Calculations on ordered Ge<sub>0.25</sub>Si<sub>0.75</sub>O<sub>2</sub> (Immm) with revPBE yield a calculated band gap of 3.8 eV.